CoCuRh₄O₈ in F-43m
functional: GGA-PBEsol
unit-cell edge length a: 8.448 angstrom
crystallographic density D_x: 7.295 g/cm3
mean nearest-neighbour (NN) spacing: 1.983 angstrom
distance from cobalt to the closest atom in its first coordination shell: 1.940 angstrom
first-shell Co bond distance (max.): 1.940 angstrom

W₂MoN₃ in Immm, on the lattice of Hf2MoN3
functional: GGA-PBE
mean nearest-neighbour (NN) spacing: 2.167 angstrom
average of the 6 shortest interatomic distances from the W site: 2.210 angstrom

Mn₂CoPdNi₄ in Pmmm
functional: GGA-PBEsol
density of states within about 0.2 eV of the Fermi energy: 1.128 states/eV per atom
spin polarization near the Fermi level: 16.73 %
maximum spin magnetic moment on a single atom: 3.016 Bohr magnetons

Pt₃PdGe₂Si₂ in Pm
functional: PET-OMat-S (machine-learned potential)
atomic volume: 16.0 Å³/atom